Calculated properties

TlFeO2 in Ima2, double counting: following, kelvin: 600 by PBEsol+DMFT at 600 K, paramagnetic -> paramagnet's gap by DMFT 2.9 eV, paramagnet's largest lasting local moment along one axis by DMFT 4.6 μB, largest instantaneous local moment along one axis by DMFT 4.68 μB
NbS₂I₂ in P1̄ by HSEsol -> energy of formation -0.82 eV per atom
PtCu₂Te in F4̄3m, nonmagnetic calculation by r²SCAN -> density 11.68 g/cm³, cohesive energy 3.74 eV/atom, states at Fermi level 0.381 per eV per atom
Li₂Ba in Fd3̄m by r²SCAN -> net moment 0.00 μB per atom
Sb₄As₂Te₃ in P3̄m1 by r2SCAN+rVV10 -> density 6.40 g/cm³, energy above competing phases 34 meV/atom, cohesive energy 2.80 eV/atom, states at Fermi level 0.06 per eV per atom
Ni₂V₄O₁₃ in C2/m by r2SCAN+U -> largest atomic moment 0.95 μB, magnetisation 0.00 T, lead of parallel spins over the best other order -21 meV per magnetic atom
KTlO2 in I4/mcm by HSE -> computed least direct gap 2.10 eV
KCr₃Se₃ in P6₃/m by GGA-PBE -> energy of formation -0.67 eV per atom
ordered Ti₃Ga₀.₅Al₀.₅ in P6̄m2 by GGA-PBE -> computed band gap 0.00 eV
NiCr2Te4 in C2/m by GGA-PBE -> energy of formation -0.16 eV per atom
AmCrB₄ in Cmmm by r²SCAN -> volume 10.1 Å³ per atom
CdNi3O6 in R3 by r2SCAN+U -> density 6.42 g/cm³
Y₂RhIr₄AlB₂ in P4/mbm by r²SCAN -> density 12.86 g/cm³, energy above competing phases 24 meV/atom, cohesive energy 6.71 eV/atom, states at Fermi level 0.19 per eV per atom
Rb₂TlLu₂F₉ in P3̄m1 by HSE -> net moment 0.00 μB per atom
monoclinic K₂ReCl₆ by r²SCAN -> density 3.25 g/cm³, energy above competing phases -122 meV/atom, cohesive energy 3.47 eV/atom [experimental value: K2ReCl6 (Fm-3m): density 3.34 g/cm³ (298 K)]
TiMnBe₄ in F4̄3m by r²SCAN -> volume 9.8 Å³ per atom